First-principles data

As1 Ge2 Ti3 Zr3 in No. 189, +2% biaxial strain in the (0001) plane by HSE06 => calculated VBM–CBM gap 0.0 eV